{"compound": "the reaction Ru(cyclo[CH2CHCHCHCHCH])* → Ru* + cyclo[CH2CHCHCHCHCH]* on Ru(10-15) precovered with 11.8 O per nm²", "system": "1.35 nm² cell", "method": "optB88-vdW//rev-vdW-DF2", "remark": "this method puts whole depositions too far uphill; the layer rearranges into a higher form than its reference, and a lower one may exist; an adsorbed state may be short-lived; the search may have missed a lower arrangement of the layer", "reaction energy with each species adsorbed separately [eV]": 0.06}